Simulation summary

hexagonal GdCo<sub>3</sub>B<sub>2</sub> (P6/mmm) / r²SCAN / percent change of axes for 1 percent of volume (a) 0.32 / percent change of axes for 1 percent of volume (c) 0.37
NiAs-type IrSn / r²SCAN / electron phonon coupling lambda 0.35 / three lowest branches share of lambda 59 % / superconducting temperature 0.00 K / superconducting temperature anisotropic 0.00 K / Sommerfeld coefficient with phonon enhancement 2.3 mJ/(K² mol of formula units) / states of both spins at Fermi level 0.37 per eV per atom